Computed values

Calculations on a surface O atom (bonded to 2 Zr, and to Si of the adsorbate; 0.3 Å below the adsorbate-free surface's top heavy atom) beside the adsorbed product of the step O-H* + SiH2(NEt2)2 → O-SiH2(NEt2)* + HNEt2 on hydroxylated monoclinic ZrO2(-111), with 4.5 bridging OH per nm² (coverage 0.75 per nm²) with r2SCAN+rVV10 (remark: the product may have lower forms) yield a d_min(O–Zr) of 2.15 Å, a max. O-Zr bond distance of 2.32 Å and an O–Si(ads) bond length of 1.62 Å.